1. HfV₂N (space group P4/nmm): HSE density of states N(E) averaged over approximately E_F ± 0.2 eV 0.655 states/eV per atom
2. Sr₂MnO₂Cl₂ (space group I4/mmm), +1.6% uniaxial strain along [001]: LDA density of states N(E) averaged over approximately E_F ± 0.2 eV 0.340 states/eV per atom, spin polarization near E_F -73.39 %, maximum atom-resolved spin moment 3.799 Bohr magnetons
3. BaYTe₂ (space group P4/mmm): HSE density of states N(E) averaged over approximately E_F ± 0.2 eV 0.361 states/eV per atom, Fermi-surface average of v_F 7.020 10⁵ m/s
4. Ti3Ru4Ta (space group Pmmm): HSE density of states N(E) averaged over approximately E_F ± 0.2 eV 0.200 states/eV per atom
5. AgNiP (space group P-6m2): LDA density of states N(E) averaged over approximately E_F ± 0.2 eV 0.645 states/eV per atom, Fermi-surface average of v_F 3.978 10⁵ m/s
6. TaPd (space group P4/nmm): SCAN density of states N(E) averaged over approximately E_F ± 0.2 eV 0.492 states/eV per atom, Fermi-surface average of v_F 4.985 10⁵ m/s
7. CrB-type CaSi (space group Cmcm), -2% uniaxial strain along [100]: TPSS density of states N(E) averaged over approximately E_F ± 0.2 eV 0.468 states/eV per atom, Fermi-surface average of v_F 3.932 10⁵ m/s, strain energy 2.717 meV atom⁻¹, uniaxial tensile stress (negative in compression) -1.703 GPa
8. Sc₃IrGa₅ (space group P-62m): r²SCAN density of states N(E) averaged over approximately E_F ± 0.2 eV 0.316 states/eV per atom
9. La2PtGe3 (space group Imm2), on the lattice of La2PtSi3: BLYP density of states N(E) averaged over approximately E_F ± 0.2 eV 0.433 states/eV per atom
10. Au₄TeSe₅ (space group I4/m), on the lattice of Ag4TeSe5: r²SCAN density of states N(E) averaged over approximately E_F ± 0.2 eV 0.445 states/eV per atom
11. Ba₂HfTaO₆ (space group Fm-3m): WC density of states N(E) averaged over approximately E_F ± 0.2 eV 0.198 states/eV per atom
12. Mg₂NiZn (space group Fm-3m): MS2 density of states N(E) averaged over approximately E_F ± 0.2 eV 0.377 states/eV per atom, Fermi-surface average of v_F 8.639 10⁵ m/s